Computed values

PdSeS [P2_12_12_1, no. 19] by HSE06 hybrid DFT -> computed band gap 0.8 eV [observed: PdSeS (PdS2 type): band gap = 0.65 eV]
Hg2HfF8 [I-42m] by HSE06 hybrid DFT -> computed band gap 4.4 eV
Tl2CuO4 [Cmce, no. 64] by r2SCAN meta-GGA -> computed band gap 0.0 eV
PuNi3-type ThFe3 by r2SCAN meta-GGA -> computed band gap 0.0 eV
NaLi4F5 [I4/mmm] by DD-r2SCANH -> computed band gap 14.6 eV
Na2PdH6 [Fm-3m] by HSE06 hybrid DFT -> computed band gap 3.8 eV
CsTlF3 [R-3] by r2SCAN+rVV10 -> computed band gap 2.7 eV
rocksalt CsH by HSE06 hybrid DFT -> computed band gap 3.3 eV [observed: band gap = 4.4 eV (at zero pressure)]
Cs2LiLuF6 [Fm-3m] by HSE06 hybrid DFT -> computed band gap 9.5 eV
Be11SiB2C4 [P-4m2, no. 115] by HSE06 hybrid DFT -> computed band gap 1.0 eV
Y2MnS4 [Cmc2_1, no. 36] by r2SCAN+rVV10 -> computed band gap 1.1 eV
BaGe3 [P6_3/mmc, no. 194] by r2SCAN meta-GGA -> computed band gap 0.0 eV [observed: band gap = 0 eV (P63/mmc, a metal, no gap)]